CuZnAs in F-43m, (110) surface, 10.1 Å film
functional: PBEsol
E_surf: 0.91 J/m2

N6 Sc1 Y2 Zr3 in C2/m, (010) slab, 4.9 Å film
functional: HSE06
theoretical energy gap: 0.00 eV